Calculated properties

the reaction Mo(C2H5)I3* + H* → MoI3* + C2H6* on Mo(110) by optB88-vdW//rev-vdW-DF2 (remark: the same calculation in rev-vdW-DF2 missed its lab check; further bonds break past the saddle) => transition-state energy relative to the separately adsorbed reactants 0.89 eV
elementary step C2H2* + O* → CHC* + OH* on Ru(10-15) by r2SCAN+rVV10//rev-vdW-DF2 (remark: the same calculation in rev-vdW-DF2 missed its lab check) => transition-state energy relative to the separately adsorbed reactants 1.61 eV